{"compound": "K₂PdBr₆ (potassium hexabromopalladate(IV))", "space_group": "Fm-3m", "method": "r²SCAN", "ρ [g/cc]": 4.00, "decomposition energy ΔE_d (compound minus competing phases) [meV per atom]": -57, "cohesive energy [eV/atom]": 2.65}
{"compound": "Bi₂Pd", "space_group": "Fm-3m", "method": "r²SCAN", "electron-phonon resistivity at 300 K [uOhm cm]": 11.5}
{"compound": "VCaO₃Cl", "space_group": "Pnma", "method": "HSE06", "theoretical electronic band gap [eV]": 4.16}
{"compound": "Sn₂InAgS₄", "space_group": "C2/m", "method": "r²SCAN, of the electrons alone, at long wavelengths", "refractive index anisotropy (Δn)": 0.359, "RI": 3.324}
{"compound": "RbIF2", "space_group": "R-3m", "method": "r²SCAN+rVV10", "volume per atom [Å3/atom]": 23.4}
{"compound": "Ba(N3)2", "space_group": "P21/m", "method": "HSE06", "volume per atom [Å3/atom]": 16.5}
{"compound": "MoTi₄Sb", "space_group": "P-3m1", "method": "r²SCAN", "heat of formation [eV/atom]": -0.20}
{"compound": "GaNaTe₂", "space_group": "R3m", "method": "r²SCAN", "volume per atom [Å3/atom]": 32.1}